DFT results

Crystal & Symmetry & Method & Calculated smallest direct gap [eV] \\
\hline
CsAuSe & Cmcm & r2SCAN & 2.295 \\